At the DFT-PBEsol level, Cr2NiAu3Pd2 in Fmmm shows a mean interatomic distance between nickel and its 12 nearest neighbouring atoms of 2.754 Å. At the DFT-PBEsol level, Pd₂NiTi₂ in Cm shows a mean interatomic distance between nickel and its 12 nearest neighbouring atoms of 2.697 Å and a mean interatomic distance between palladium and its 12 nearest neighbouring atoms of 2.721 Å. According to DFT-r2SCAN, WNi3Pt in Cm has a mean interatomic distance between nickel and its 12 nearest neighbouring atoms of 2.596 Å and a mean interatomic distance between platinum and its 12 nearest neighbouring atoms of 2.616 Å. According to DFT-r2SCAN, Ni5PtCu4Ga2 in C2/m has a mean interatomic distance between nickel and its 12 nearest neighbouring atoms of 2.545 Å and a mean interatomic distance between platinum and its 12 nearest neighbouring atoms of 2.586 Å.